Calculations on the gas-phase ligand transfer Cu(iPr-amd) + TiCl4 → CuCl + Ti(iPr-amd)Cl3 (iPr-amd: N,N'-diisopropylacetamidinate) with ωB97X-D3(BJ) yield a reaction entropy at 298 K and 1 bar of -11.7 J/(mol K) and a zero-point contribution to the reaction enthalpy of 3.0 kJ/mol.
Calculations on the gas-phase addition reaction of RuOF4 with HI giving Ru(OH)F4I with ωB97X-D3(BJ) (remark: spin-contaminated) yield a reaction entropy at 298 K and 1 bar of -111.5 J/(mol K) and a zero-point contribution to the reaction enthalpy of 11.5 kJ/mol.
With ωB97X-D3(BJ), we obtain for the gas-phase protonolysis ZnCl2 + CH3CH(CH3)OH → Zn(CH3CH(CH3)O)Cl + HCl a reaction entropy at 298 K and 1 bar of -10.4 J/(mol K) and a zero-point contribution to the reaction enthalpy of -12.2 kJ/mol.
Calculations on the gas-phase protolysis Si(CH3)3(N(CH3)2) + CH3SH → Si(CH3)2(N(CH3)2)(SCH3) + CH4 with ωB97X-D3(BJ) yield a reaction entropy at 298 K and 1 bar of -26.5 J/(mol K) and a zero-point contribution to the reaction enthalpy of 4.6 kJ/mol.
Calculations on the gas-phase abstraction Cu(P(CH3)3)Cp + OH → Cu(P(CH2)(CH3)2)Cp + H2O with ωB97X-D3(BJ) yield a reaction entropy at 298 K and 1 bar of 20.4 J/(mol K) and a zero-point contribution to the reaction enthalpy of -3.5 kJ/mol.